Computed values

trigonal Ta$_{2}$W(10$\bar{1}$0) surface [P$\bar{3}$m1], film 7.9 angstroms in thickness by DFT-PBEsol -> specific surface energy 3.32 J/m^2
orthorhombic ZrPtPd$_{2}$(001) surface [Cmcm], film 9.2 angstroms in thickness by hybrid DFT (HSE06) (remark: doubtful: it includes the strain energy of another functional's geometry) -> specific surface energy 1.61 J/m^2
tetragonal SrScP(100) surface [P4/nmm], film 4.2 angstroms in thickness by r2SCAN+SOC -> specific surface energy 0.78 J/m^2
orthorhombic La$_{5}$AuSn$_{2}$(010) surface [Pbam], film 12.8 angstroms in thickness by DFT-PBEsol -> specific surface energy 0.96 J/m^2